DFT results

the gas-phase dissociative electron attachment e⁻ + SiH3(CH2Ph) → SiH3 + CH2Ph⁻ by B2GP-PLYP-D3(BJ)//ωB97X-D3(BJ) (remark: not checked against measurements) → thermodynamic threshold (T = 0 K) 2.33 eV
sinoite (Si2ON2), Mn_Si by r2SCAN meta-GGA → unpaired electron number in the q = +1 state 2, unpaired electron number in the q = 0 state 3, unpaired electron number in the q = -1 state 4, unpaired electron number in the q = -2 state 5, local magnetic moment on the Mn atom in charge state +1, within its PAW sphere 1.81 μB, local magnetic moment on the Mn atom in charge state 0, within its PAW sphere 2.69 μB